Calculated properties

## α-cristobalite SiO2(101) at a single-silanol coverage of 4.9 groups/nm², etch step (*O)2ZrF2 + HCl(g) → (*O)ZrClF2···*OH (HCl adding across the Zr-O back bond; once the site has reacted with 1 HF; Zr in place of the reacting Si atom; the site also has a dative bond to *OH), simulation box with 1.63 nm² in-plane area
r2SCAN+rVV10 results
bond length d_Zr–Cl in the product for the bond formed in the reaction: 2.49 Å
bond length d_O–H in the product for the bond formed in the reaction: 0.99 Å